[PBEsol] wurtzite AlN:Si with 6.25% cation-site substitution and 2.08% of cation sites vacant for charge compensation, (0001)-oriented film at +3% biaxial strain, single Al44Si3N48 special quasirandom structure (remark: the same calculation in r2SCAN+rVV10 missed its lab check): optical permittivity perpendicular to c = 4.66, optical permittivity along c = 4.83
[PBEsol] wurtzite GaN:Ge with 6.25% cation-site substitution and 2.08% of cation sites vacant for charge compensation, fully relaxed, single Ga44Ge3N48 SQS (remark: the same calculation in r2SCAN+rVV10 missed its lab check): optical permittivity perpendicular to c = 5.91, optical permittivity along c = 6.06
[LDA] wurtzite AlN with 12.5% Sr and 12.5% Si on the cation sublattice, fully relaxed, single Al36Sr6Si6N48 SQS (remark: the same calculation in r2SCAN+rVV10 missed its lab check): optical permittivity perpendicular to c = 4.95, optical permittivity along c = 5.02
[r2SCAN] magnesium-doped wurtzite ZnO (33.3% of cation sites), (0001)-oriented film at -2% biaxial strain, single Zn32Mg16O48 special quasirandom structure (remark: the same calculation in r2SCAN+rVV10 missed its lab check): optical permittivity perpendicular to c = 3.61, optical permittivity along c = 3.72
[LDA] indium-doped wurtzite GaN (25% of cation sites), fully relaxed, single Ga36In12N48 SQS (remark: the same calculation in r2SCAN+rVV10 missed its lab check): optical permittivity perpendicular to c = 6.28, optical permittivity along c = 6.48
[r2SCAN] Mg,O-codoped wurtzite Al0.75Sc0.25N with 4.17% of the cation sites occupied by Mg and 4.17% of the anion sites by O, fully relaxed, single Al34Sc12Mg2N46O2 SQS (remark: the same calculation in r2SCAN+rVV10 missed its lab check): optical permittivity perpendicular to c = 4.73, optical permittivity along c = 4.91
[PBEsol] wurtzite GaN with 33.3% Ca and 16.7% Ta on the cation sublattice, fully relaxed, single Ga24Ca16Ta8N48 SQS (remark: the same calculation in r2SCAN+rVV10 missed its lab check): optical permittivity perpendicular to c = 6.40, optical permittivity along c = 6.52
[HSE06] wurtzite GaN with 8.33% Mg and 8.33% Ti on the cation sublattice, fully relaxed, single Ga40Mg4Ti4N48 SQS (remark: the same calculation in r2SCAN+rVV10 missed its lab check): optical permittivity perpendicular to c = 5.25, optical permittivity along c = 5.45